Calculated properties

At the r²SCAN on r²SCAN+rVV10 geometries level, intact adsorbed PhSH on dried a-SiO$_{2}$ with strained, exposed Si atoms and 1.4 free OH groups per nm² (adsorbed at a surface density of 0.69 × 10¹⁴ per cm²) (remark: one small patch, and a learned potential made the glass; the surface is metastable, as it has a lower form) shows a ΔE$_{vac}$ relative to the adsorbate-free surface of -0.75 eV. According to DFT-r2SCAN, an O atom (bonded to 3 In and 1 Zn; 2.94 Å from the defect) at interstitial H (charge +1; as a hydroxyl; nearest metals Ga at 2.3 Å, Zn at 2.5 Å, Zn at 2.5 Å, In at 2.6 Å and Zn at 2.7 Å) in InGaZnO$_{4}$ in the amorphous state (remark: such values missed their lab check; a learned potential made the glass) has a C_Q(¹⁷O) of 3.30 MHz and a η (EFG) of 0.26. According to HSE06 ΔSCF on r²SCAN+rVV10 geometries, an O atom (bonded to C; one of 5 alike) of intact adsorbed Mo(CO)6 on fluorinated (-111) surface of monoclinic HfO$_{2}$ with 18.3 F atoms per nm² (adsorbed at a surface density of 0.76 × 10¹⁴ per cm²) (remark: not checked against measurements; the surface is metastable, as it has a lower form; a bond of the surface opens) has a core-level O 1s binding-energy shift (relative to O bonded to C in gaseous hexacarbonylmolybdenum) of -0.10 eV. At the r²SCAN+rVV10 level, the reaction Hf(MeCp)2Me(OMe) → Hf(MeCp)2(OMe)* + Me* (Hf(MeCp)2Me(OMe) = methoxo(methyl)bis(methylcyclopentadienyl)hafnium) at a full inhibitor layer of ethanol (bound by EtOH → C2H5O* + ½ H2; 5.7 per nm²) on bare Ru(0001) (1.57 nm² cell) (remark: not checked against measurements; a product has no bond to the surface, and might desorb; the inhibitors move aside, over an unknown barrier) shows an adsorbed-product state energy with respect to the isolated reactants of 0.44 eV.